Simulation summary

CuGaTe2 (space group Pna21) | r²SCAN+rVV10 | net magnetic moment μ: 0.00 μB/atom
triclinic NaNbBr₂Cl₆ (space group P1̄, no. 2), gap: HSE06, wavelength: 633, thickness: 500 | an independent-particle absorption spectrum (r²SCAN, shifted to HSE06's gap) | calculated optical absorption edge minus bandgap: 0.13 eV | variation of the optical absorption onset with polarisation: 0.21 eV | absorption coefficient at 633 nm: 0.00 per μm | maximum theoretical power conversion efficiency (PCE) of a solar absorber layer 500 nm thick: 10.7 % | index of refraction at 633 nm: 2.20 | birefringence at 633 nm: 0.534